Computed values

Crystal; Symmetry; Case; Functional; Remark; Result
AlN; -; aluminum-site hafnium (Hf_Al), charge 0, spin 1/2, about Cs symmetry, nucleus: Al with 4 N at 1.87 to 1.90 Å, 5.27 Å from the atom with the most spin; PBEsol on HSE06 geometries; -; "²⁷Al quadrupolar coupling constant 2.03 MHz; ∫(ρ↑ − ρ↓) dV over the atom's Voronoi cell 0.008 electrons"
Al2MgO4 spinel; Fd-3m; gold in an interstitial position (Au_i); r2SCAN with HSE06 band edges; a lower state may be missing; lowest stable charge state -1 e
a 4-atom Al cluster on β-Si3N4(10-10) with 4.5 NH2 and 4.5 NH per nm²; -; lowest heaped or upright form; r2SCAN+rVV10; may include a change of the surface itself; "shortest Al-Al bond length in the cluster 2.48 angstrom; min. distance to a surface nitrogen atom 2.01 angstrom; cluster net charge from Bader analysis 0.47 e; μ_spin(cluster), Hirshfeld 0.0 Bohr magnetons; cluster adhesion energy referenced to the unrelaxed gas-phase cluster in its supported shape (positive means bound) 2.81 eV"
Ti5Si3; P63/mcm; Y on Si's site, rich limits set by the pure elements or spontaneous vacancies, ignoring other compounds; r2SCAN; not checked against measurements; "dissolution energy of Y from bulk Y (Ti-rich) 3.36 eV; dissolution energy of Y from bulk Y (Si-rich) 5.53 eV"
α-quartz SiO2; P3221; Ge on Si's site next to interstitial K, charge 0, spin 1/2, about C1 symmetry, nucleus: K with 8 O at 2.43 to 2.88 Å, part of the defect, 3.09 Å from the atom with the most spin; DD-PBE0 on HSE06 geometries; "this charge is never the stable one; the isotropic part lacks core polarization"; "isotropic ³⁹K hyperfine coupling a 0.62 MHz; b for ³⁹K (A∥ = a + 2b) 0.09 MHz"
V_O complex with 2 N replacing 2 neighboring O, near the a-La2O3/a-SiO2 interface; -; depth in a-La2O3 = 1.8 Å, relative to interface 1; HSE06; "one site in one model; shallow levels aren't counted; involves a charge at which two N have bonded as N2 or its anion; the defect moves or rebonds away from this site; includes a wider rearrangement of the stack"; "thermodynamically stable charge state with EF at the valence band maximum of amorphous La2O3 6 e; stable defect charge for the Fermi level at the bottom of the conduction band of amorphous La2O3 -2 e"
ordered In0.25Al0.75P; P-43m; aluminum-site lithium (Li_Al), ordered alloy; HSE06; -; "distance between Li and its nearest neighbor P in the -1 charge state 2.38 angstrom; Δr(Li) from the lattice site, q = -1 0.08 angstrom; distance between Li and its nearest neighbor P in the -2 charge state 2.42 angstrom; Δr(Li) from the lattice site, q = -2 0.01 angstrom"
VN; P-6m2; vacancy-mediated migration of lanthanum, on the V sublattice, in a pair with one V vacancy; r2SCAN; "this method missed its lab check; a structure wasn't relaxed in its final electronic state"; extrinsic diffusion activation energy (fixed vacancy concentration) 1.06 eV
wurtzite GaN; P63mc; Al on Ga's site next to F on N's site, charge 0, atom: F with 1 Al at 1.75 Å and 1 Ga at 2.00 Å, part of the defect; PBEsol ΔSCF on r2SCAN geometries; such values missed their lab check, which had only other elements; F 1s core-level shift with respect to F_N in the +2 charge state -1.22 eV
a 6-layer stack of MoS2 in AbA BcB AbA CaC AbA BcB stacking; -; sites lettered from the bottom, anions in capitals; optB86b-vdW; not checked against measurements; "VBM relative to the vacuum level above -5.540 eV; E_CBM − E_vac (top side) -4.595 eV"
rutile TiO2; -; titanium-site rhodium (Rh_Ti), net moment 2 μB in the +1 state and 1 μB in the 0 state, metastable atomic configuration in the +1 and 0 states; DD-r2SCAN; "depends on the cell's size; such values missed their lab check"; full width at half maximum of the emission band at 0 K for electron capture at charge +1 0.47 eV
reaction Sc(MeCp)3* → Sc(cyclo[C(CH2)CHCHCHCH])(MeCp)2* + H* on Al/Sc-terminated Al3Sc(111) precovered with 6.9 CH3 per nm²; -; supercell area of 2.03 nm²; harmonic transition-state theory on r2SCAN+rVV10//rev-vdW-DF2; "the same calculation in rev-vdW-DF2 missed its lab check on clean surfaces' barriers; the surface itself rearranges; the layer rearranges into a higher form than its reference, and a lower one may exist; may be too fast, as any rise to the separated fragments isn't counted"; "log10(kf/s⁻¹) at 200 °C -1.9; log10(kf/s⁻¹) at 300 °C 0.5; log10(kf/s⁻¹) at 400 °C 2.2; log10 of the reactive uptake coefficient at 300 °C, excluding site blocking by the layer -13.3"
Re; P6_3/mmc; free-standing (10-11) nanofilm (thickness 0.42 nm), 4-atomic-layer slab, Re-terminated on both sides with an unrelaxed first interlayer spacing of 0.35 Å; r2SCAN; -; DOS at EF 0.993 states/(eV atom)
β-ZrF4(100); -; reaction Zr* + 4 F* + DME(g) → Zr vacancy + ZrF4(DME)(g) (DME = 1,2-dimethoxyethane) at a top Zr atom (originally bonded to 6 F), 1.54 nm² cell; ωB97M-V//r2SCAN+rVV10; not checked against measurements; overall reaction energy per atom removed 2.05 eV
non-crystalline In-Zn oxide of metal composition In:Zn = 2:1; -; "O atom (bonded to 3 In and 2 Zn; 3.30 Å from the defect) at an O vacancy (charge +2; the missing O was bonded to 3 In and 1 Zn; nearest metals In at 2.0 Å, Zn at 2.4 Å, In at 2.5 Å, In at 2.6 Å and Zn at 3.2 Å)"; LAK on r2SCAN geometries; "such values missed their lab check; a learned potential made the glass"; ¹⁷O QCC (C_Q) -2.23 MHz
gas-phase dissociation SbMe2(tBu) → SbMe2 + tBu; -; -; B2GP-PLYP-D3(BJ)//ωB97X-D3(BJ); not checked against measurements; bond dissociation energy at 0 K 2.15 eV